DFT results

Within vdW-DF3-opt2, orthorhombic NbW (Cmmm, no. 65) (remark: doubtful) is found to have an energy per atom referenced to the Fd-3m atomic arrangement of 13.14 meV/atom.